Be4N3Ni2 in P-3m1, #164; DFT-PBE; D_calc 4.41 g/cm³; energy above the convex hull of competing phases 180 meV/atom; cohesive energy 5.08 eV atom⁻¹; Fermi-level density of states 0.19 per eV per atom
IrNaO4Rb in P-1, #2; DFT (r2SCAN); magnetic moment per atom 0.00 μ_B/atom
AsF6K3 in C2/m, #12; DFT (r2SCAN); magnetic moment per atom 0.00 μ_B/atom
Li3La3Bi4 in I-43d; r2SCAN+rVV10; calculated bandgap energy 0.51 eV